| Compound | Symmetry | Case | Functional | Lattice constant a [Å] | Lattice constant c [Å] | Density [g/cm³] | Mean distance to the nearest neighbour [Å] | Shortest distance from Mg to its first shell of neighbours [Å] | Longest distance from Mg to its first shell of neighbours [Å] |
|---|---|---|---|---|---|---|---|---|---|
| MgFBr | P63/mmc | -1.2% uniaxial strain along [1-100] | r2SCAN meta-GGA | 4.592 | 7.445 | 2.974 | 2.125 | 1.862 | 1.862 |